{"compound": "4H-SiC (P63mc) doped with boron to 3.0×10²¹ cm⁻³ (6.25% of the carbon sites)", "system": "periodically repeated neutral dopants, k site coordinated by 4 Si, r2SCAN lattice constants of the pristine host, site symmetry 3m, no SOC", "method": "HSE06 on r2SCAN geometries", "remark": "not checked against measurements; another form is close in energy, and other methods may prefer it; unreliable, as the coarse k-mesh may polarize the carriers falsely; its carriers are neither clearly free nor bound", "CBM spin splitting (minority − majority) [eV]": 0.021}